We ran transition-state theory on optB88-vdW//r2SCAN+rVV10 on the reaction Hf(NMe2)4 → C8H23HfN4* + H* (by C-H scission; Hf(NMe2)4 = tetrakis(dimethylamido)hafnium) at a full inhibitor layer of hexafluoroacetylacetone (enol) (bound by Hhfac → C5HO2F6* + ½ H2; 2.0 per nm²) on bare tungsten(110) (surface cell area 1.48 nm², p = 10 Pa) (remark: not checked against measurements; the inhibitors move aside, over an unknown barrier; with estimated vibrations) and found that its Arrhenius activation energy of the reaction from the adsorbed state (250 °C) is 0.33 eV, its log10 of the rate constant of the reaction from the adsorbed state in s⁻¹ (250 °C) is 5.3 and its log10 of the reaction probability per collision (250 °C) is -3.4.
We ran transition-state theory on HSE06-D3(BJ)//r2SCAN+rVV10 on the reaction O-H* + TiCl4 → O-TiCl3* + HCl at a full inhibitor layer of acetic acid (bound by AcOH + OH* → C2H3O2* + H2O; 3.4 per nm²), less one molecule per cell, on non-crystalline SiO$_2$ with 4.1 surface OH groups per square nanometer (surface cell area 1.45 nm², p = 10 Pa) (remark: not checked against measurements; one patch of a glass that a learned potential made; the slab has a lower form; with estimated vibrations) and found that its Arrhenius activation energy of the reaction from the adsorbed state (250 °C) is 0.89 eV, its log10 of the rate constant of the reaction from the adsorbed state in s⁻¹ (250 °C) is 4.5, its log10 of the reverse rate constant in s⁻¹ (250 °C) is 6.1, its Arrhenius activation energy of desorption of the gaseous product (250 °C) is 0.38 eV, its log10 of the rate constant of desorption of the gaseous product in s⁻¹ (250 °C) is 11.5 and its log10 of the reaction probability per collision (250 °C) is -4.2.
When the reaction PCl3 → PCl2* + Cl* on non-crystalline HfO$_2$ with 6.7 surface OH groups per square nanometer (surface cell area 1.19 nm², p = 10 Pa) is calculated with transition-state theory on optB88-vdW//r2SCAN+rVV10 (remark: r2SCAN+rVV10 missed its lab check on sticking probabilities; an unconfirmed saddle; one patch of a glass that a learned potential made; other bonds change too; with estimated vibrations), the Arrhenius activation energy of the reaction from the adsorbed state (250 °C) is 0.35 eV, the log10 of the rate constant of the reaction from the adsorbed state in s⁻¹ (250 °C) is 7.5, the log10 of the reverse rate constant in s⁻¹ (250 °C) is -1.6 and the log10 of the forward rate per site in s⁻¹, ignoring the reverse reaction (250 °C) is 2.9.
We ran transition-state theory on HSE06-D3(BJ)//r2SCAN+rVV10 on the reaction RuO4 → RuO4* (in which the surface's Si-N bond parts) at a full inhibitor layer of CF3COOH (bound by CF3COOH + NH2* → C2O2F3* + NH3; 3.4 per nm²) on amorphous Si3N4 with 4.3 NH2 and 4.3 NH per nm² (1.16 nm² cell, gas at 10 Pa) (remark: not checked against measurements; from a constrained structure, not a true saddle; its edge-sharing tetrahedra may be unusually reactive; one patch of a glass that a learned potential made; the slab has a lower form; with estimated vibrations) and found that its Arrhenius activation energy of the reaction from the adsorbed state (250 °C) is 3.08 eV, its log10 of the rate constant of the reaction from the adsorbed state in s⁻¹ (250 °C) is -17.4 and its log10 of the reaction probability per collision (250 °C) is -29.0.
We ran transition-state theory on ωB97M-V//r2SCAN+rVV10 on the reaction [C2H5S]* + Mo(CO)6 → [C2H5S]Mo(CO)5* + CO at a full inhibitor layer of ethanethiol (bound by EtSH + OH* → C2H5S* + H2O; 4.5 per nm²) on non-crystalline Al$_2$O$_3$ with 7.2 surface OH groups per square nanometer (surface cell area 1.11 nm², p = 10 Pa) (remark: not checked against measurements; one patch of a glass that a learned potential made; the slab has a lower form; with estimated vibrations) and found that its Arrhenius activation energy of the reaction from the adsorbed state (250 °C) is 1.20 eV, its log10 of the rate constant of the reaction from the adsorbed state in s⁻¹ (250 °C) is 1.2, its log10 of the reverse rate constant in s⁻¹ (250 °C) is 7.0 and its log10 of the reaction probability per collision (250 °C) is -10.9.
We ran transition-state theory on r2SCAN+rVV10 on the reaction MoCp2H2 → MoH2(C5H5)* + C5H5* (MoCp2H2 = bis(cyclopentadienyl)dihydridomolybdenum) at a full inhibitor layer of aniline (bound by aniline → C6H6N* + ½ H2; 4.5 per nm²) on clean TiN(100) surface (surface cell area 1.78 nm², p = 10 Pa) (remark: not checked against measurements; from a constrained structure, not a true saddle; its electronic state is in doubt; the inhibitors move aside, over an unknown barrier; with estimated vibrations) and found that its Arrhenius activation energy of the reaction from the adsorbed state (250 °C) is 4.43 eV, its log10 of the prefactor of the reaction from the adsorbed state in s⁻¹ (250 °C) is 12.3 and its log10 of the rate constant of the reaction from the adsorbed state in s⁻¹ (250 °C) is -30.4.
We ran transition-state theory on r2SCAN+rVV10 on the reaction [C4H11O3P]* + Ru(PhEt)(Et-chd) → [C4H11O3P]Ru(PhEt)* + Et-chd (Ru(PhEt)(Et-chd) = (1-ethyl-1,4-cyclohexadiene)(ethylbenzene)ruthenium) at a full inhibitor layer of butylphosphonic acid (bound by BuPO3H2 → PC4H10O3* + ½ H2; 5.7 per nm²), less one molecule per cell, on bare Ru(0001) (1.57 nm² cell, gas at 10 Pa) (remark: not checked against measurements; from a constrained structure, not a true saddle; the reference layer relaxed to a lower form; with estimated vibrations) and found that its Arrhenius activation energy of the reaction from the adsorbed state (250 °C) is 4.88 eV, its log10 of the prefactor of the reaction from the adsorbed state in s⁻¹ (250 °C) is 15.0, its log10 of the rate constant of the reaction from the adsorbed state in s⁻¹ (250 °C) is -32.0 and its log10 of the reaction probability per collision (250 °C) is -44.6.
When the reaction CoCp2 → C10H9Co* + H* (by C-H scission; CoCp2 = bis(cyclopentadienyl)cobalt) at a full inhibitor layer of butanethiol (bound by BuSH → C4H9S* + ½ H2; 6.1 per nm²), less one molecule per cell, on bare copper(111) (surface cell area 1.48 nm², p = 10 Pa) is calculated with transition-state theory on optB88-vdW//r2SCAN+rVV10 (remark: not checked against measurements; with estimated vibrations), the Arrhenius activation energy of the reaction from the adsorbed state (250 °C) is 2.23 eV, the log10 of the rate constant of the reaction from the adsorbed state in s⁻¹ (250 °C) is -10.3, the log10 of the reverse rate constant in s⁻¹ (250 °C) is 7.6 and the log10 of the reaction probability per collision (250 °C) is -21.1.
We ran transition-state theory on r2SCAN+rVV10 on the reaction Mo(PhEt)2 → C16H19Mo* + H* (by C-H scission; Mo(PhEt)2 = bis(ethylbenzene)molybdenum) at a full inhibitor layer of 3-hexyne (bound by hexyne → C6H9* + ½ H2; 3.3 per nm²) on bare molybdenum(110) (surface cell area 1.54 nm², p = 10 Pa) (remark: not checked against measurements; with estimated vibrations) and found that its Arrhenius activation energy of the reaction from the adsorbed state (250 °C) is 1.81 eV, its log10 of the prefactor of the reaction from the adsorbed state in s⁻¹ (250 °C) is 12.5, its log10 of the rate constant of the reaction from the adsorbed state in s⁻¹ (250 °C) is -4.9 and its log10 of the reverse rate constant in s⁻¹ (250 °C) is 4.7.